Simulation summary

| Compound | Symmetry | Case | Theory | Remark | Result |
|---|---|---|---|---|---|
| c-boron nitride | - | nickel interstitial migration, path: the lowest for long-range travel, charge +2 | DFT-PBEsol | not checked against measurements | migration barrier 1.05 eV |
| trimolybdenum silicide (Mo$_3$Si) | Pm-3n, cubic | vacancy-mediated migration of calcium, substitutional on the Mo site, paired with V_Mo | PBEsol on r2SCAN geometries | not checked against measurements; activation energies built on it missed their lab check | E$_m$ along [010] 4.18 eV; upper bound on the barrier to 3D long-range migration, E$_m$ 4.34 eV; peak energy of the highest impurity–vacancy exchange step, measured from the most strongly bound impurity–vacancy pair 4.18 eV |
| WC | P-6m2 | Cd migration by the vacancy mechanism, on W's site, paired with a vacancy of W | PBEsol on r2SCAN geometries | not checked against measurements; activation energies built on it missed their lab check | E$_m$ in the (001) plane 4.25 eV; upper bound on the barrier to 3D long-range migration, E$_m$ 4.44 eV; peak energy of the highest impurity–vacancy exchange step, measured from the most strongly bound impurity–vacancy pair 2.13 eV |
| 3C-elemental silver | - | vacancy-assisted diffusion of substitutional gallium on silver sites, path: the lowest for long-range travel | DFT-r2SCAN | - | migration barrier 0.50 eV |
| niobium disilicide (NbSi$_2$) | P6$_2$22, hexagonal | vacancy-mediated migration of rhodium, substitutional on the Nb site, paired with V_Nb | optB86b-vdW on r2SCAN geometries | not checked against measurements; an upper bound; activation energies built on it missed their lab check | E$_m$ along [001] 4.73 eV; upper bound on the barrier to 3D long-range migration, E$_m$ 4.89 eV; peak energy of the highest impurity–vacancy exchange step, measured from the most strongly bound impurity–vacancy pair 3.79 eV |
| titanium silicocarbide (Ti$_3$SiC$_2$) | P6$_3$/mmc, hexagonal | vacancy-mediated migration of lanthanum, substitutional on the Si site, paired with V_Si | optB86b-vdW on r2SCAN geometries | not checked against measurements; activation energies built on it missed their lab check | E$_m$ in the (001) plane 0.71 eV; peak energy of the highest impurity–vacancy exchange step, measured from the most strongly bound impurity–vacancy pair 0.39 eV |
| niobium(IV) carbide (NbC) | Fm-3m, cubic | germanium interstitial migration | RPBE on r2SCAN geometries | not checked against measurements; the ideal crystal is unstable in this method | migration barrier in all three dimensions 3.38 eV; formation energy of the highest transition state for Ge migration, referenced to bulk Ge 10.97 eV; relative energy of the true interstitial configuration, referenced to the most stable configuration with the atom on a host site 1.16 eV; activation energy for migration as a true interstitial, with no stop on a host atom's site 2.22 eV |
| diffusion of the pair of substitutional C and a vacancy on Si sites along the (112)[1-10] symmetric tilt grain boundary in C11b WSi2 | - | - | DFT-r2SCAN | not checked against measurements | activation energy for migration along [1-10] 3.75 eV; activation energy for migration along [11-1] 2.66 eV; minimum migration barrier over directions, relative to the bulk value 0.93 eV; migration barrier in the easiest direction minus the bulk's, plus the segregation energy -2.53 eV |
| tantalum mononitride (TaN) | P-6m2, hexagonal | zinc interstitial migration | optB86b-vdW on r2SCAN geometries | not checked against measurements | E$_m$ in the (001) plane 2.86 eV; upper bound on the barrier to 3D long-range migration, E$_m$ 4.39 eV; formation energy of the highest transition state for Zn migration, referenced to bulk Zn 12.36 eV |
| molybdenum mononitride (MoN) | Pnma, orthorhombic | vacancy-mediated migration of tantalum, replacing molybdenum, paired with a molybdenum vacancy, with b < c < a | RPBE on r2SCAN geometries | not checked against measurements; the perfect host can distort, which makes this less sure; a lower path may be missing; activation energies built on it missed their lab check | E$_m$ along [100] 2.90 eV; upper bound on the barrier to 3D long-range migration, E$_m$ 2.98 eV; peak energy of the highest impurity–vacancy exchange step, measured from the most strongly bound impurity–vacancy pair 2.49 eV |
| rhodium monosilicide (RhSi) | Pnma, orthorhombic | vacancy-mediated migration of vanadium, replacing rhodium, paired with a rhodium vacancy, b the shortest and c the longest axis | DFT-r2SCAN | not checked against measurements; an upper bound; activation energies built on it missed their lab check | E$_m$ along [010] 3.04 eV; upper bound on E$_m$ for in-plane migration in (001) 3.16 eV; upper bound on the barrier to 3D long-range migration, E$_m$ 3.32 eV; peak energy of the highest impurity–vacancy exchange step, measured from the most strongly bound impurity–vacancy pair 2.21 eV |
| Ti$_2$AlC | P6$_3$/mmc, hexagonal | tungsten interstitial migration | PBEsol on r2SCAN geometries | not checked against measurements; a lower, disordered structure isn't counted; a lower path may be missing | E$_m$ in the (001) plane 0.45 eV; upper bound on the barrier to 3D long-range migration, E$_m$ 6.47 eV; formation energy of the highest transition state for W migration, referenced to bulk W 3.04 eV; activation energy for migration as a true interstitial, with no stop on a host atom's site 0.29 eV |